Computed values

formula & symmetry & theory & mean distance d_avg of the 8 nearest atoms from the Ca site [angstrom] \\
\hline
monoclinic BiCaO3 & P2_1/c, no. 14 & r²SCAN & 2.622 \\